DFT results

| crystal | system | method | remark | result |
|---|---|---|---|---|
| bare (111)-oriented copper surface | ordered monolayer of the phosphonic acid C12H27O3P (R-PO(OH)2 → RPO3H* + ½ H2, R = dodecyl) | BEEF-vdW on rev-vdW-DF2 geometries | not checked against measurements; a small difference, which magnifies errors | differential reaction energy per molecule from 3.64 to 4.55 molecules/nm² (negative = favorable) -1.3 eV; differential reaction energy per molecule from 4.55 to 5.21 molecules/nm² (negative = favorable) -0.9 eV |
| bare (0001)-oriented ruthenium surface | ordered monolayer of the thiol C11H24S (R-SH → RS* + ½ H2, R = undecyl) | BEEF-vdW on rev-vdW-DF2 geometries | not checked against measurements; a small difference, which magnifies errors | differential reaction energy per molecule from 3.97 to 4.54 molecules/nm² (negative = favorable) -1.7 eV; differential reaction energy per molecule from 4.54 to 5.29 molecules/nm² (negative = favorable) -3.7 eV |
| Mo (110), bare | inhibitor layer of acetic acid (bound by AcOH → C2H3O* + O* + ½ H2), supercell area of 1.54 nm² | RPBE//r2SCAN+rVV10 | r2SCAN+rVV10 missed its lab check on layers' densities and losses; the first product reacted further | stepwise reaction energy per added molecule for a coverage increase from 3.9 to 4.6 molecules/nm² -0.16 eV |
| bare monoclinic WO3(001) substrate | ordered monolayer of the phosphonic acid C11H25O4P (R-PO(OH)2 → RPO3H* + H*, R = 11-hydroxyundecyl, H* on a surface anion) | rev-vdW-DF2 | not checked against measurements; a small difference, which magnifies errors; at one density or more, protons moved, so the layer isn't quite the equation's product | differential reaction energy per molecule from 1.84 to 3.69 molecules/nm² (negative = favorable) -2.8 eV |
| a-SiO2 (4.1 OH/nm²) | inhibitor layer of 2,2,6,6-tetramethyl-3,5-heptanedione (enol) (bound by Hthd + OH* → C11H19O2* + H2O), supercell area of 1.45 nm² | rev-vdW-DF2//r2SCAN+rVV10 | r2SCAN+rVV10 missed its lab check on layers' densities and losses; one patch of a glass that a learned potential made; the slab has a lower form | stepwise reaction energy per added molecule for a coverage increase from 0 to 0.7 molecules/nm² -0.20 eV |
| a-HfO2 (6.7 OH/nm²) | inhibitor layer of diethyl sulfide (bound by Et2S → Et2S*), supercell area of 1.19 nm² | rev-vdW-DF2//r2SCAN+rVV10 | r2SCAN+rVV10 missed its lab check on layers' densities and losses; one patch of a glass that a learned potential made; this layer may not form | stepwise reaction energy per added molecule for a coverage increase from 0 to 0.8 molecules/nm² -1.03 eV; stepwise reaction energy per added molecule for a coverage increase from 0.8 to 1.7 molecules/nm² -0.58 eV; stepwise reaction energy per added molecule for a coverage increase from 1.7 to 2.5 molecules/nm² -0.67 eV |
| bare (110)-oriented tungsten surface | ordered monolayer of the thiol C6H5F9S (R-SH → RS* + ½ H2, R = 1H,1H,2H,2H-perfluorohexyl) | rev-vdW-DF2 | not checked against measurements; a small difference, which magnifies errors | differential reaction energy per molecule from 2.36 to 2.83 molecules/nm² (negative = favorable) -2.8 eV; differential reaction energy per molecule from 2.83 to 3.54 molecules/nm² (negative = favorable) -2.4 eV |
| clean (100) surface of TiN | inhibitor layer of CF3COOH (bound by CF3COOH → C2O2F3* + ½ H2), supercell area of 1.78 nm² | RPBE//r2SCAN+rVV10 | r2SCAN+rVV10 missed its lab check on layers' densities and losses | stepwise reaction energy per added molecule for a coverage increase from 0 to 0.6 molecules/nm² -1.79 eV; stepwise reaction energy per added molecule for a coverage increase from 0.6 to 1.1 molecules/nm² -1.60 eV; stepwise reaction energy per added molecule for a coverage increase from 1.1 to 1.7 molecules/nm² -1.61 eV; stepwise reaction energy per added molecule for a coverage increase from 1.7 to 2.2 molecules/nm² -1.41 eV; stepwise reaction energy per added molecule for a coverage increase from 2.2 to 3.4 molecules/nm² -1.30 eV; stepwise reaction energy per added molecule for a coverage increase from 3.4 to 3.9 molecules/nm² -0.65 eV |
| a-Si3N4 with 4.3 NH2/nm² and 4.3 NH/nm² | inhibitor layer of methanethiol (bound by MeSH + NH2* → CH3S* + NH3), supercell area of 1.16 nm² | ωB97M-V//r2SCAN+rVV10 | r2SCAN+rVV10 missed its lab check on layers' densities and losses; one patch of a glass that a learned potential made; the slab has a lower form; this layer may not form | stepwise reaction energy per added molecule for a coverage increase from 0 to 0.9 molecules/nm² -0.22 eV; stepwise reaction energy per added molecule for a coverage increase from 0.9 to 1.7 molecules/nm² -0.17 eV; stepwise reaction energy per added molecule for a coverage increase from 1.7 to 2.6 molecules/nm² -0.07 eV; stepwise reaction energy per added molecule for a coverage increase from 2.6 to 3.4 molecules/nm² 0.05 eV; stepwise reaction energy per added molecule for a coverage increase from 3.4 to 4.3 molecules/nm² 0.51 eV |
| bare α-Al2O3(0001) | ordered monolayer of the amine C18H39N (R-NH2 → RNH2*, R = octadecyl) | rev-vdW-DF2 | not checked against measurements; a small difference, which magnifies errors | differential reaction energy per molecule from 2.56 to 3.41 molecules/nm² (negative = favorable) -3.0 eV; differential reaction energy per molecule from 3.41 to 5.11 molecules/nm² (negative = favorable) -2.0 eV |
| Pt (111), bare | inhibitor layer of acetylacetone (enol) (bound by Hacac → C5H7O2* + ½ H2), supercell area of 1.67 nm² | RPBE//r2SCAN+rVV10 | r2SCAN+rVV10 missed its lab check on layers' densities and losses; the first product reacted further | stepwise reaction energy per added molecule for a coverage increase from 0 to 0.6 molecules/nm² 0.50 eV; stepwise reaction energy per added molecule for a coverage increase from 0.6 to 1.2 molecules/nm² 0.60 eV; stepwise reaction energy per added molecule for a coverage increase from 1.2 to 1.8 molecules/nm² 0.73 eV; stepwise reaction energy per added molecule for a coverage increase from 1.8 to 2.4 molecules/nm² 1.33 eV; stepwise reaction energy per added molecule for a coverage increase from 2.4 to 3 molecules/nm² 1.59 eV |
| model native oxide of Cu: Cu2O(100), bridging OH coverage 5.6 per nm² | inhibitor layer of butylphosphonic acid (bound by BuPO3H2 + OH* → PC4H10O3* + H2O), supercell area of 1.43 nm² | optB88-vdW//r2SCAN+rVV10 | r2SCAN+rVV10 missed its lab check on layers' densities and losses | stepwise reaction energy per added molecule for a coverage increase from 4.2 to 4.9 molecules/nm² -0.13 eV; stepwise reaction energy per added molecule for a coverage increase from 4.9 to 5.6 molecules/nm² -1.15 eV |
| bare (101) surface of anatase TiO2 | ordered monolayer of the phosphonic acid C4H11O3P (R-PO(OH)2 → RPO3H* + H*, R = butyl, H* on a surface anion) | BEEF-vdW on rev-vdW-DF2 geometries | not checked against measurements; a small difference, which magnifies errors | differential reaction energy per molecule from 2.58 to 3.45 molecules/nm² (negative = favorable) -2.1 eV |
| Co (0001), bare | inhibitor layer of acetic acid (bound by AcOH → C2H3O2* + ½ H2), supercell area of 1.47 nm² | RPBE//r2SCAN+rVV10 | r2SCAN+rVV10 missed its lab check on layers' densities and losses | stepwise reaction energy per added molecule for a coverage increase from 0 to 0.7 molecules/nm² -0.07 eV; stepwise reaction energy per added molecule for a coverage increase from 0.7 to 1.4 molecules/nm² -0.14 eV; stepwise reaction energy per added molecule for a coverage increase from 1.4 to 2 molecules/nm² -0.17 eV; stepwise reaction energy per added molecule for a coverage increase from 2 to 2.7 molecules/nm² -0.09 eV; stepwise reaction energy per added molecule for a coverage increase from 2.7 to 4.1 molecules/nm² 0.04 eV; stepwise reaction energy per added molecule for a coverage increase from 4.1 to 4.8 molecules/nm² -0.07 eV |
| bare (111)-oriented silver surface | ordered monolayer of the phosphonic acid C10H6F17O3P (R-PO(OH)2 → RPO3H* + ½ H2, R = 1H,1H,2H,2H-perfluorodecyl) | BEEF-vdW on rev-vdW-DF2 geometries | not checked against measurements; a small difference, which magnifies errors | differential reaction energy per molecule from 2.32 to 2.78 molecules/nm² (negative = favorable) -2.0 eV; differential reaction energy per molecule from 2.78 to 3.47 molecules/nm² (negative = favorable) -1.5 eV |
| hydroxylated m-ZrO2(-111) with 4.5 bridging OH/nm² | inhibitor layer of (dimethylamino)trimethylsilane (bound by SiMe3(NMe2) + H* → SiC3H9* + C2H7N), supercell area of 1.33 nm² | HSE06-D3(BJ)//r2SCAN+rVV10 | r2SCAN+rVV10 missed its lab check on layers' densities and losses | stepwise reaction energy per added molecule for a coverage increase from 0 to 0.8 molecules/nm² -1.18 eV; stepwise reaction energy per added molecule for a coverage increase from 0.8 to 1.5 molecules/nm² -1.25 eV; stepwise reaction energy per added molecule for a coverage increase from 1.5 to 2.3 molecules/nm² -1.39 eV; stepwise reaction energy per added molecule for a coverage increase from 2.3 to 3 molecules/nm² -1.10 eV; stepwise reaction energy per added molecule for a coverage increase from 3 to 3.8 molecules/nm² 0.63 eV |